Calculated properties

With self-consistent HSE06 on r²SCAN+rVV10 geometries, we obtain for a shorted capacitor of polar (Pca21) Hf0.5Zr0.5O2 (001) between SrO-ended SrVO3(001) electrodes (8 cation planes thick, ordered alloy, cubic perovskite SrVO3 strained to fit the film, abrupt single-domain model, polarization counted from cubic fluorite) (remark: not checked against measurements; the electrode is strained by up to 6.8%; sensitive to spin; a hybrid is unreliable in the metal) an out-of-plane electric field in the film (negative when opposite to the polarization) of 5.3 MV/cm. Calculations on a wurtzite Al0.67Sc0.33N(0001) film sandwiched between two Pt(111) electrodes under short-circuit boundary conditions (8 cation planes thick, ordered alloy with zigzag chains of the rarer cation, fcc Pt strained to fit the film, abrupt single-domain model, with 1 N removed and 1 O added for each outermost cation at its top interface, polarized away from the top interface) with r²SCAN+rVV10 (remark: not checked against measurements) yield an out-of-plane electric field in the film (negative when opposite to the polarization) of 2.3 MV/cm. Calculations on a ferroelectric o-phase (Pca21) ZrO2 (001) layer between two grounded Pt (111) contacts (8 cation planes thick, fcc Pt strained to fit the film, abrupt single-domain model, polarization counted from cubic fluorite) with self-consistent HSE06 on r²SCAN+rVV10 geometries (remark: not checked against measurements; the electrode is strained by up to 5.3%; an electrode reconstructed; a hybrid is unreliable in the metal) yield an out-of-plane electric field in the film (negative when opposite to the polarization) of 2.2 MV/cm. Calculations on a short-circuited Ru(0001)/wurtzite Al0.67Sc0.33N(0001)/Ru(0001) capacitor (8 cation planes thick, ordered alloy with zigzag chains of the rarer cation, hcp Ru strained to fit the film, abrupt single-domain model, with 1 N added for each outermost cation at its top interface, polarized toward the top interface) with LDA on r²SCAN+rVV10 geometries (remark: not checked against measurements) yield an out-of-plane electric field in the film (negative when opposite to the polarization) of 2.4 MV/cm. Calculations on a shorted capacitor of tetragonal (P4mm) PbTiO3 (001) between Cu(001) electrodes (16 cation planes thick, ending in TiO2 below and PbO above, fcc Cu strained to fit the film, abrupt single-domain model, polarized toward the top interface, reached by spontaneous reversal from the opposite polarity) with LDA on r²SCAN+rVV10 geometries (remark: not checked against measurements; the electrode is strained by up to 8.7%; a band edge is near the Fermi level in r2SCAN+rVV10, so carriers may spill into the film) yield an out-of-plane electric field in the film (negative when opposite to the polarization) of -2.1 MV/cm. With TASK on r²SCAN+rVV10 geometries, we obtain for a shorted FeCAP made of (001)-oriented Pca21 Hf0.5Zr0.5O2 and (100)-oriented, oxygen-terminated RuO2 electrodes (8 cation planes thick, ordered alloy, rutile RuO2 strained to fit the film, abrupt single-domain model, polarization counted from cubic fluorite, with 1/2 H added for each outermost cation at its top interface, polarized toward the top interface) (remark: not checked against measurements; an electrode reconstructed; sensitive to spin) an out-of-plane electric field in the film (negative when opposite to the polarization) of -8.5 MV/cm. Calculations on a ferroelectric o-phase (Pca21) Hf0.5Zr0.5O2 (001) layer between two grounded W (110) contacts (8 cation planes thick, ordered alloy, bcc W strained to fit the film, abrupt single-domain model, polarization counted from cubic fluorite, with Ta in place of all the outermost cations and 1/2 O added for each outermost cation at its top interface, polarized toward the top interface) with RPBE on r²SCAN+rVV10 geometries (remark: not checked against measurements) yield an out-of-plane electric field in the film (negative when opposite to the polarization) of -1.1 MV/cm. With LDA on r²SCAN+rVV10 geometries, we obtain for a shorted capacitor of tetragonal (P42/nmc) Hf0.5Zr0.5O2 (100) between RuAl(110) electrodes (8 cation planes thick, ordered alloy, clamped to the polar phase's lattice, pseudocubic indices, fourfold axis in the plane along the polar phase's long axis, CsCl-type RuAl strained to fit the film, abrupt single-domain model) (remark: not checked against measurements) a magnitude of the normal component of the electric field within the film of 0.1 MV/cm.